Computed values

When (tert-butyl)phosphine adsorbed on (110)-oriented silicon terminated with one hydrogen per topmost surface atom (A = 1.25 nm², P = 10 Pa) is calculated with transition-state theory on HSE06-D3(BJ)//r2SCAN+rVV10 (remark: not checked against measurements), the log10 of the fractional coverage of physisorbed or chemisorbed intact molecules in equilibrium with the gas at 250 °C, not counting reactions is -8.8.
When the C$_{2}$H$_{4}$⁺ + GaCl$_{3}$ + 2e⁻ fragmentation channel of gas-phase GaCl$_{3}$(C$_{2}$H$_{4}$) under electron impact is calculated with B2GP-PLYP-D3(BJ)//ωB97X-D3(BJ) (remark: not checked against measurements), the E$_{th}$ (thermochemical, 0 K) is 10.76 eV.